Simulation summary

Ca3P4 (space group Fdd2)
functional: r2SCAN with spin–orbit coupling
remark: The undoped crystal's own electrons and holes change the coefficient by 10 μV/K or more up to 10¹⁹ per cm³ at 900 K, and the second set's often at heavier doping and lower temperature too. Those values hang on the gap, and on giving electrons and holes the same relaxation time. r2SCAN usually makes a gap too narrow. HSE06 gives these bands a gap of 1.47 eV
S (undoped, 600 K): -507 uV/K
S (undoped, 900 K): -345 uV/K

InGaTeO6 (space group P-31c), temperature: 600 K
functional: DFT (r2SCAN)
50% quantile of the κL-weighted phonon frequency distribution: 75 cm^-1
90% quantile of the κL-weighted phonon frequency distribution: 195 cm^-1

MgMoO4·H2O (space group P-1), electrons in the conduction band
functional: HSE06 with spin–orbit coupling
thermopower at 600 K for a doping level of 1e+18 cm⁻³: -774 uV/K
thermopower at 600 K for a doping level of 1e+19 cm⁻³: -576 uV/K
thermopower at 600 K for a doping level of 1e+20 cm⁻³: -378 uV/K
thermopower at 600 K for a doping level of 1e+21 cm⁻³: -186 uV/K

Ba3V2Se8 (space group R-3m)
functional: r2SCAN+rVV10
mean atomic volume: 29.3 Å^3/atom